{"formula": "Pb3C2Ge", "sg": "No. 119", "xc": "DFT (LDA)", "remark": "doubtful", "density of states within about 0.2 eV of the Fermi level [states/eV per atom]": 0.429}
{"formula": "zinc silicon nitride", "sg": "No. 187", "xc": "rSCAN", "density of states within about 0.2 eV of the Fermi level [states/eV per atom]": 0.260, "mean Fermi velocity [10⁵ m/s]": 5.158}
{"formula": "Ti2NBr", "sg": "Pmm2", "xc": "MS2", "density of states within about 0.2 eV of the Fermi level [states/eV per atom]": 0.504, "mean Fermi velocity [10⁵ m/s]": 2.354}
{"formula": "ZrTiSi2", "sg": "Pmmn", "xc": "DFT-PBE", "density of states within about 0.2 eV of the Fermi level [states/eV per atom]": 0.436}